DFT results

| Formula | Space group | Case | Functional | Remark | Result |
|---|---|---|---|---|---|
| As6Sc5Ti | C2/m | neutral interstitial As, 36-atom cell | r²SCAN+SOC | - | density of states within about 0.4 eV of the Fermi level 0.344 states/eV per atom |
| rhombohedral Al4C3 | R-3m | Cu-for-Al substitution (site 2 of 2), 1 in 16 | SCAN | doubtful: it includes the strain energy of another functional's geometry | substitution energy 3.29 eV |
| Ag6CuLa4Ni | Fmm2 | - | PBEsol | - | volume 22.5 Å³ per atom |
| CaRhSn2 | Cmcm | (001) surface, 3.7 Å film | PBEsol | - | work function 4.26 eV |
| LaZr2Ga2 | I4/mmm | neutral La interstitial, 25-atom cell | WC | - | density of states within about 0.4 eV of the Fermi level 0.945 states/eV per atom |
| Co2PdSc3 | P4/mmm | (110) surface plane, 6.7 Å film | HSE06 | doubtful | work function 3.95 eV |
| CrNa2O4 | I-42m | - | HSE06 | - | mean electron mass 2.85 electron masses |
| AuCoF6 | P-1 | sheet, 1 layer | HSE12 | - | ionization potential 11.05 eV |